Computed values

Nd2 Ni1 Sb4 [P-4m2, tetragonal] by r2SCAN+rVV10 (remark: 4f levels left out) => calculated bandgap energy 0.0 eV
Ni2 Pt3 [I4/mmm, tetragonal] by r2SCAN => highest magnetic moment on any atom 1.02 μ_B, magnetic polarization J 0.51 T, absolute value of the spin polarization at EF 59 %, energy advantage of parallel spin alignment over the best alternative arrangement 13 meV per magnetic atom
CuCrHfSe4 [Imma] by r2SCAN => mean atomic volume 22 Å³/atom
Cr1 Si15 Zr48 [P1, triclinic], dilute Cr dopant by r2SCAN (remark: with the Cr on Zr) => impurity solution enthalpy 0.93 eV, dopant solution energy at the solubility limit 0.93 eV, change in supercell volume induced by a single dopant atom -6.6 Å3, solute-vacancy binding energy 0.35 eV
Cd12 Hg24 Mg1 Se36 [P1, triclinic], treated as non-magnetic by r2SCAN+rVV10 => calculated bandgap energy 0.2 eV
Si3C [P-4m2] by r2SCAN => shear modulus 96 GPa, Young modulus 231 GPa
Ge8Te7Se [R3m] by r2SCAN+rVV10 => bulk modulus B0 37 GPa
Cu2 Ga2 Nd1 [I4/mmm, tetragonal] by r2SCAN => heat of formation -0.5 eV/atom
Ga2 O4 Sn1 [Ama2, orthorhombic] by r2SCAN => mean atomic volume 15 Å³/atom
BiTaO4 [Pnna] by r2SCAN => magnetization M 0.0 μB per atom
GaAlSe3 [Cc] by r2SCAN => shear modulus 23 GPa, Young modulus 57 GPa
MgZn4O5 [Cmc21], (110) surface by r2SCAN => surface energy per unit area 1.2 J/m^2